| Formula | Symmetry | Case | Method | Remark | Result |
|---|---|---|---|---|---|
| Cl2 on clean GaN(10-10) | - | not dissociated, surface concentration 1.01E14 cm-2 | HSE06-D3//r2SCAN+rVV10 | not checked against measurements; at best metastable, as a reacted form is lower in r2SCAN+rVV10 | ΔE_ads (negative means binding) -0.76 eV |
| alpha-quartz silica | P3_221, trigonal | aluminum-for-silicon substitution (AlSi), charge +1, spin 1, about C2 symmetry, nucleus: Si with 4 O at 1.60 to 1.63 Å, 3.87 Å from the atom with the most spin, mean of 2 alike | HSE06 | HSE06, which gave the structure, may spread the hole too far; the isotropic part lacks core polarization | Si-29 contact hyperfine constant 2.08 MHz; A_dip(²⁹Si) (A∥ = A_iso + 2A_dip) -0.25 MHz |
| CuAu-I ordered InGaAs2 | P-4m2 | vacancy of Ga, In and Ga in alternate (001) planes (the real alloy is mostly random), charge -3 | r²SCAN | such values missed their lab check, which had only other elements; one k-point can split like atoms by about 0.3 eV | mean initial-state In 3d binding energy shift of 4 atoms at 4.0 Å from the defect centre, relative to the pristine crystal -0.70 eV; mean initial-state In 3d binding energy shift of 4 atoms at 4.1 Å from the defect centre, relative to the pristine crystal -0.72 eV; mean initial-state Ga 2p binding energy shift of 4 atoms at 4.1 Å from the defect centre, relative to the pristine crystal -0.80 eV |
| alpha-aluminum oxide | R-3c, rhombohedral | iridium at an interstitial site (Ir_i), total magnetization (μB): 1 for q = 0, 0 for q = -1, metastable minimum for q = 0 | DD-r2SCAN + one-dimensional multiphonon theory with HSE06 coupling | one charge is never the lowest (negative U); such values missed their lab check badly, and real capture can be far faster | electron capture cross section by direct multiphonon emission at 300 K for the defect in charge state 0 7.2e-24 cm² |
| cubic gallium phosphide | - | copper-for-gallium substitution (CuGa), 1×10²⁰ cm⁻³ of defects in the -2 charge state, neglecting phonon-carrier scattering | HSE06 (partly with r2SCAN force constants) + T-matrix and Boltzmann transport | the same calculation in r2SCAN missed its lab check on dopants that give free carriers; the defect's scattering is probably a little low; the change in the bonds probably reaches beyond the atoms calculated | phonon thermal conductivity at 200 K 124 W/(m·K); phonon thermal conductivity at 400 K 61.6 W/(m·K); phonon thermal conductivity at 600 K 40.0 W/(m·K) |
| a shorted capacitor of tetragonal (P4mm) BaTiO3 (001) between RuO2-ended SrRuO3(001) electrodes | - | 17 cation planes thick, ending in BaO, cubic perovskite SrRuO3 strained to fit the film, abrupt single-domain model, with Ca in place of all the outermost cations at its top interface, polarized away from the top interface, planes counted from the interface that the polarization points away from | r2SCAN+rVV10 | not checked against measurements | mean QTAIM charge of the cations in cation plane 1 1.64 e; mean QTAIM charge of the cations in cation plane 2 2.31 e; mean QTAIM charge of the cations in cation plane 3 1.56 e; mean QTAIM charge of the cations in cation plane 4 2.30 e; mean QTAIM charge of the cations in cation plane 5 1.56 e; mean QTAIM charge of the cations in cation plane 6 2.30 e |
| surface step Al(Me-amd)(CH3)2(ads) → Al(Me-amd)(CH3)(ads) + CH3(ads) on the Al/Co termination of CoAl(110) | - | Me-amd: N,N'-dimethylacetamidinate | rev-vdW-DF2 | this method puts whole depositions too far uphill; a bond is so stretched that an adsorbate may be little more than its pieces | ΔE_r (each adsorbed species calculated separately) -0.33 eV |
| a-HfO2 with a surface OH coverage of 6.7 per nm² | - | reaction O-H* + HfCp(NMe2)3 → O-Hf(C5H5)(NMe2)2* + HNMe2 (HfCp(NMe2)3 = (cyclopentadienyl)tris(dimethylamido)hafnium) at a full inhibitor layer of iodoethane (bound by EtI → C2H5* + I*; 1.7 per nm²), 1.19 nm² periodic slab, gas held at 10 Pa | transition-state theory on optB88-vdW//r2SCAN+rVV10 | not checked against measurements; a spectator ligand has slipped on or left its metal; from a constrained structure, not a true saddle; one patch of a glass that a learned potential made; with estimated vibrations | lg(r_net / s⁻¹) per site, competing pathways excluded, T = 150 °C -2.0; lg(r_net / s⁻¹) per site, competing pathways excluded, T = 250 °C -3.0; lg(r_net / s⁻¹) per site, competing pathways excluded, T = 350 °C -3.6 |
| a shorted capacitor of polar (Pca21) Hf0.5Zr0.5O2 (111) between Ru(0001) electrodes | - | 6 cation planes thick, ordered alloy, hcp Ru strained to fit the film, abrupt single-domain model, polarization counted from cubic fluorite, with 1/2 O removed and 1/2 N added for each outermost cation at its top interface, polarized away from the top interface, planes counted from the interface that the polarization points away from | r2SCAN+rVV10 | not checked against measurements | N(E_F) in cation plane 1 0.082 per eV per cation; N(E_F) in cation plane 2 0.0043 per eV per cation; N(E_F) in cation plane 3 0.00024 per eV per cation; N(E_F) in cation plane 4 0.00035 per eV per cation; N(E_F) in cation plane 5 0.0060 per eV per cation; N(E_F) in cation plane 6 0.12 per eV per cation |
| β-Si3N4 | P63/m | Zn on Si's site, charge -2, no free-carrier scattering, averaged over directions | PBEsol (partly with r2SCAN force constants) + T-matrix and Boltzmann transport | the same calculation in r2SCAN missed its lab check on dopants that give free carriers; the defect's scattering is probably a little low; may not be converged in the phonon mesh; rough, as it's largely extrapolated to long waves; this method makes the pure crystal's conductivity far too high | lattice thermal conductivity at 300 K for a defect concentration of 1 × 10²¹ cm⁻³ 25.2 W/(m·K) |
| amorphous In-Ga-Zn oxide (In:Ga:Zn = 5:1:6) | - | O atom (bonded to 4 Zn; 3.41 Å from the defect) at interstitial H (charge +1; as a hydroxyl; nearest metals Zn at 2.3 Å, In at 2.4 Å, In at 2.5 Å, Zn at 2.6 Å and In at 3.0 Å) | HSE06 on r2SCAN geometries | such values missed their lab check; a learned potential made the glass | ¹⁷O quadrupole coupling C_Q (eQV_zz/h) -1.84 MHz |
| a regular O atom near the interface of amorphous Al2O3 on amorphous InGaZnO4 | - | 3.8 Å into the amorphous InGaZnO4 from interface 1, total charge +1, reaction: O-H → H on another O, sought towards the channel's middle | r2SCAN + transition-state theory with a kT/h prefactor | one path at one site in one model; not checked against measurements | common logarithm of the zero-point-corrected back-reaction rate in s⁻¹ at 125 °C -1.2; common logarithm of the zero-point-corrected back-reaction rate in s⁻¹ at 400 °C 4.8 |
| amorphous InGaZnO_x (In/Ga/Zn molar ratio 3/1/1) | - | Zn atom (bonded to 4 O at 1.99 to 2.06 Å), defect-free, melt-quenched sample 2 | LAK on r2SCAN geometries | such values missed their lab check; a learned potential made the glass | ⁶⁷Zn NQCC (C_Q) 21.8 MHz |
| loss of a C atom from COH* to the Cu(111) surface, leaving OH* + C* | - | - | RPBE//rev-vdW-DF2 | - | E_TS − E_IS, with the adsorbed reactant as initial state 2.30 eV |
| isolated Ne⁰–Al⁰ atom pair | - | most stable electronic state found, E = 0 for the dissociated atoms | scalar-relativistic MP2 | not checked against measurements | interatomic potential energy U(r) at r = 0.4 Å 634.3 eV; interatomic potential energy U(r) at r = 0.45 Å 466.4 eV; interatomic potential energy U(r) at r = 0.5 Å 354.9 eV; interatomic potential energy U(r) at r = 0.6 Å 226.5 eV; interatomic potential energy U(r) at r = 0.7 Å 149.4 eV; interatomic potential energy U(r) at r = 0.8 Å 88.35 eV |
| silicon-I | - | oxygen–nitrogen defect pair (O_i–N_Si), lowest-energy structure taken separately for each charge | HSE06 | - | lowest eigenvalue of the elastic dipole tensor in charge state 0 (positive for lattice expansion) -14.9 eV; intermediate eigenvalue of the elastic dipole tensor in charge state 0 (positive for lattice expansion) -5.2 eV; largest principal value of the elastic dipole tensor in charge state 0 (positive for lattice expansion) 7.1 eV |